DFT (r2SCAN) run on Sr2Ag3GaSn4 (P-4m2) finished: number of electrons in occupied 5s states per Sn atom = 1.5, band center ε_5s − E_F of occupied Sn states = -7.39 eV, number of electrons in occupied 5p states per Sn atom = 3.2, band center ε_5p − E_F of occupied Sn states = -2.67 eV
DFT (r2SCAN) run on Y(HSO4)3·H2O (#2) finished: elastic tensor component C45 = -3.4 GPa, elastic tensor component C46 = 0.1 GPa, elastic tensor component C56 = 3.9 GPa